First-principles data

Q: What does harmonic transition-state theory on optB88-vdW//rev-vdW-DF2 give for the loss of one H atom from adsorbed SiH2OH to the Ru(0001) surface, leaving SiHOH* and H* (remark: the same calculation in rev-vdW-DF2 missed its lab check on barriers; a bond is so stretched that an adsorbate may be little more than its pieces)?
A: The log10 of the forward rate constant in s⁻¹ (200 °C) is 13.0, the log10 of the forward rate constant in s⁻¹ (300 °C) is 13.0, the log10 of the forward rate constant in s⁻¹ (400 °C) is 13.0 and the log10 of the backward rate constant in s⁻¹ (300 °C, per site at unit coverages) is 10.2.